Calculated properties

When a Ta atom (bonded to 1 H at 1.91 Å, 5 N at 2.08 to 2.48 Å and 1 Ta at 2.84 Å; bonded to the added H; in the electrode's outer plane) at interstitial H (1.8 Å into the monoclinic HfO2(001) from the electrode's outer plane) in a stack of (001)-oriented monoclinic HfO2 between (001)-oriented TaN electrodes is calculated with PBEsol ΔSCF on r2SCAN geometries (remark: atoms' shifts narrowly missed their lab check; one small model of the interface; the stack has a lower, rebuilt form), the core-level Ta 4f binding-energy shift (relative to the same atom without the defect) is -0.05 eV, the initial-state part of the Ta 4f shift (relative to the same atom without the defect) is -0.09 eV and the final-state (screening) part of the Ta 4f shift (relative to the same atom without the defect) is 0.04 eV.

When the tantalum–magnesium complex (TaHf–MgHf) in ordered Hf0.5Zr0.5O2 [Pc, no. 7] (polar orthorhombic phase, Hf and Zr in alternate (001) planes, charge -1, atom: Ta with 7 O at 1.87 to 2.25 Å, part of the defect) is calculated with r2SCAN ΔSCF (remark: such values missed their lab check, which had only other elements; the frozen core may make Ta's shifts 10 to 20% too large), the core-level Ta 4f binding-energy shift (relative to Ta on Hf's site at charge +1) is -0.41 eV, the initial-state part of the Ta 4f shift (relative to Ta on Hf's site at charge +1) is -0.44 eV and the final-state (screening) part of the Ta 4f shift (relative to Ta on Hf's site at charge +1) is 0.03 eV.